{"formula": "ordered Ge0.5Si0.5O2", "sg": "Pmn2_1, No. 31", "case": "(100) surface, 5.5 Å thick", "xc": "PBE+D3(BJ)", "calculated Eg [eV]": 3.0}